First-principles data

Q: What does vdW-DF-cx give for a (100) slab of BaAu2ZnIn (space group I-4m2) (4.5 Å film)?
A: The calculated energy band gap is 0.00 eV.

Q: What does HSE give for MgPbSnS3 (space group P3m1)?
A: The calculated energy band gap is 0.49 eV.

Task: estimate the HSE result for a (110) slab of HfTiAuCu (space group P4mm) (9.3 Å film).
Answer: calculated energy band gap 0.00 eV

Task: estimate the HSEsol result for a (010) slab of RbAgHgSe2 (space group C2/m) (6.6 Å film).
Answer: calculated energy band gap 1.88 eV

Task: estimate the LDA result for a (100) film of CsCdAs (about 9 Å thick (on the ordered crystal's own axes), with Sb for the outermost As).
Answer: calculated energy band gap 0.23 eV

Q: What does r²SCAN give for a (11-20) slab of SrCu2Se2 (space group P-3m1) (8.2 Å film)?
A: The calculated energy band gap is 1.26 eV.

Q: What does r²SCAN give for the (100) surface of Cd2Zn3Se5 (space group I-4m2) (8.2 Å film)?
A: The calculated energy band gap is 1.97 eV.

Q: What does WC give for a (110) slab of VO2 (space group Cmcm) (4.7 Å film)?
A: The calculated energy band gap is 0.00 eV.
In experiments on bulk VO2 (P21/c), the band gap is 0.6 eV (298 K).

Task: estimate the HSE result for a (10-10) slab of NiCu2 (space group P-3m1) (10.8 Å film).
Answer: calculated energy band gap 0.00 eV

Q: What does HSE give for Cu2InSb (space group Pmc21)?
A: The calculated energy band gap is 0.00 eV.

Q: What does HSE12s give for a (001) film of Mo (about 8 Å thick, with Nb for the outermost Mo)?
A: The calculated energy band gap is 0.00 eV.

Task: estimate the HSE result for the (001) surface of Pb2STe (space group C2/m) (14.3 Å film).
Answer: calculated energy band gap 0.97 eV

Task: estimate the AM05 result for Nb2Ru2CN (space group Imma).
Answer: calculated energy band gap 0.00 eV

Q: What does LDA give for the (110) surface of Cs2NaTiCl6 (space group Fm-3m) (7.3 Å film)?
A: The calculated energy band gap is 0.00 eV.

Task: estimate the HSE03 result for a (110) slab of Rh8Ni (space group I4/mmm) (5.6 Å film).
Answer: calculated energy band gap 0.00 eV

Q: What does HSE give for a (11-20) film of Ba2MgAu6Al (about 10 Å thick (on the ordered crystal's own axes), with Pt for the outermost Au)?
A: The calculated energy band gap is 0.00 eV.

Q: What does HSE give for the (100) surface of Ca8RhAg2 (space group C2/m) (8.7 Å film)?
A: The calculated energy band gap is 0.00 eV.

Q: What does GGA-PBEsol give for a (0001) slab of SnGe (space group P63/mmc) (7.1 Å film, hydrogen-capped) (remark: doubtful: the gap is so narrow that the bands may be crossed or inverted)?
A: The calculated energy band gap is 0.11 eV.

Q: What does LDA give for a (100) film of BeCN2 (about 9 Å thick (on the ordered crystal's own axes), with Ge for the outermost C)?
A: The calculated energy band gap is 0.57 eV.

Q: What does HISS+SOC give for a (11-20) slab of Pb2SnSeTe2 (space group P3m1) (4.4 Å film)?
A: The calculated energy band gap is 1.46 eV.

Task: estimate the r²SCAN result for a (100) slab of BaMnFeP2 (space group I-4m2) (5.7 Å film).
Answer: calculated energy band gap 0.00 eV

Task: estimate the optPBE-vdW result for a (10-11) slab of Nb3W2Mo2 (space group R-3m) (3.8 Å film).
Answer: calculated energy band gap 0.00 eV

Task: estimate the HSE06+D3 result for Zr3TiSe12 (space group Cm).
Answer: calculated energy band gap 1.05 eV

Task: estimate the HSEsol result for a (010) slab of CdZnO2 (space group Cmc21) (12.6 Å film).
Answer: calculated energy band gap 1.24 eV

Task: estimate the HSE result for a (001) slab of La4Zn2O (space group I4/mmm) (14.6 Å film).
Answer: calculated energy band gap 0.00 eV

Task: estimate the HSE result for a (100) slab of Ba2GaSnAs (space group P21/m) (22.6 Å film).
Answer: calculated energy band gap 0.28 eV

Q: What does BEEF-vdW give for a (100) slab of VCo3Ni4 (space group I4/mmm) (8.6 Å film) (remark: doubtful)?
A: The calculated energy band gap is 0.00 eV.

Q: What does LDA give for Mg3Si2 (space group P43212)?
A: The calculated energy band gap is 0.00 eV.

Task: estimate the r²SCAN+D4 result for a (11-20) slab of LaAu4AgGa2 (space group R-3m) (11.1 Å film).
Answer: calculated energy band gap 0.00 eV

Q: What does HISS give for a (010) slab of Ga2AlBAs4 (space group Cm) (5.7 Å film)?
A: The calculated energy band gap is 0.80 eV.

Task: estimate the TM result for a (010) slab of VCoNi2Si5 (space group Imm2) (3.8 Å film) (remark: doubtful: the gap is so narrow that the bands may be crossed or inverted).
Answer: calculated energy band gap 0.05 eV

Q: What does HSE give for Ta7Nb (space group I4/mmm)?
A: The calculated energy band gap is 0.00 eV.